Simulation summary

Calculations on a (101̄1) grain boundary in ruthenium doped interstitially with carbon at position 1 with r²SCAN (our DFT code, relaxing) yield a segregation energy per defect of -0.595 eV, a boundary energy of -0.132 J/m² and an excess volume of 0.463 Å.

With PET-MAD (a learned potential), we obtain for O hopping along Si⁰-Si²⁺-O at a Si(001)/SiO2 interface, model A (entry 20: Si-Si 2.36 Å, Si-O-Si 139°) at +8.0% strain with charge +1 an energy change in the hop of 4.92 eV and a migration barrier of 4.97 eV.

Calculations on the In-for-Si substitution in layer 3 of a-Ti₀.₅₀Si₀.₅₀/Si interface sample 1 (site 4, NN: 1 Ti + 4 Si) with r²SCAN (VASP, relaxed, spin orbit: False) yield a segregation energy from the bulk of -1.46 eV, a shift of the electron barrier of 0.311 eV and a volume added by the dopant of 9.28 Å³.

Calculations on a (202̄1) boundary between ruthenium grains with interstitial oxygen impurities in cavities 1 and 2 with r²SCAN (VASP, on a learned potential's structure, coarse mesh) yield a segregation energy per defect of -1.45 eV and a boundary energy of -0.941 J/m².

Calculations on S for Si in the film (site 5, with 6 Ti and 2 Si as neighbours) at a contact of amorphous Ti0.50Si0.50 on Si, wide sample 4 with PET-MAD (a learned potential, unrelaxed) yield a segregation energy from the bulk of -1.73 eV.

With PET-MAD (a learned potential, unrelaxed), we obtain for aluminum replacing silicon at site 7, surrounded by 5 Ti, 2 Ge and 1 Si, in an amorphous Ti₀.₅₀(Si,Ge)0.50 film contacting Si₀.₅Ge₀.₅ (sample 3) a segregation energy from the bulk of 0.175 eV.

With a tunnelling model on r²SCAN (VASP, relaxed), we obtain for P for Si in plane 1 (site 6, with 4 Ti and 3 Si as neighbours) at a contact of amorphous Ti0.50Si0.50 on Si, wide sample 4 a log10 of the contact resistivity in Ω cm² of -9.33.

With the mean of r²SCAN and BEEF-vdW, we obtain for oxygen on a monolayer of Ru on Pt(111) a O adsorption energy at 1/4 ML of -3.12 eV, a O adsorption energy from 1/4 to 1/2 ML of -2.63 eV, a O adsorption energy from 1/2 to 1 ML of -2.31 eV, a change in work function at 1/4 ML of -0.03 eV, a upright O vibration at 1/4 ML of 397 cm⁻¹ and an energy of swapping the top two layers under oxygen of 0.41 eV/atom.

With the mean of r²SCAN and BEEF-vdW, we obtain for the O₂/Rh(111) system at 1/4 ML O precoverage a O2 dissociation barrier of 0.00 eV, a O2 dissociative adsorption energy of -2.80 eV and a work function before O2 arrives of 5.85 eV.

With r²SCAN (VASP, relaxed), we obtain for Ga for Si in plane 2 (site 1, with 1 Ge and 3 Si as neighbours) at a contact of amorphous Ti0.33(Si,Ge)0.67 on Si0.5Ge0.5, sample 4 a segregation energy from the bulk of -0.73 eV, a shift of the electron barrier of 0.259 eV and a volume added by the dopant of 1.94 Å³.

With r²SCAN (VASP, free layers: 2, k points: 12, layers: 4), we obtain for oxygen chemisorbed on a one-atom-thick rhenium overlayer on platinum on the (111) face of gold at +2 percent strain a O adsorption energy at 1/4 ML of -4.34 eV, a O adsorption energy from 1/4 to 1/2 ML of -4.45 eV, a O adsorption energy from 1/2 to 1 ML of -2.19 eV and a upright O vibration at 1/4 ML of 387 cm⁻¹.

With a tunnelling model on HSE06+SOC, we obtain for wide sample 9 of an amorphous Ti₀.₅₀(Si,Ge)0.50 contact on Si₀.₅Ge₀.₅ with B-for-Ge substitution at site 5 (plane 1, 4 Ti and 2 Ge in the first coordination shell) a log10 of the contact resistivity in Ω cm² of -9.05.

Calculations on the Ga-for-Si substitution at plane 2, site 3 (4-fold coordinated by Si) in a-Ni₀.₅₀Si₀.₅₀-on-Si contact sample 4 with HSE06+SOC yield a segregation energy from the bulk of -0.385 eV and a shift of the electron barrier of 0.264 eV.

Calculations on the B-for-Si substitution at plane 3, site 2 (4-fold coordinated by Si) in a-Ti₀.₅₀Si₀.₅₀-on-Si contact sample 10 with r²SCAN (our DFT code, on VASP's structure) yield a segregation energy from the bulk of -0.306 eV and a shift of the electron barrier of 0.569 eV.

With r²SCAN (VASP, relaxed, spin orbit: False), we obtain for the antimony dopant replacing silicon at site 1 of plane 1, next to 1 Ti, 3 Ge and 1 Si atoms, at the interface between Si₀.₅Ge₀.₅ and amorphous Ti₀.₅₀(Si,Ge)0.50 (sample 21) a segregation energy from the bulk of -1.08 eV, a shift of the electron barrier of -0.0592 eV and a volume added by the dopant of 16.1 Å³.

Calculations on a Σ17(410) grain boundary in Cu with S for its roomy atom and S for its tight atom with PET-MAD (a learned potential) yield a segregation energy per defect of -0.812 eV and an excess volume of 1.45 Å.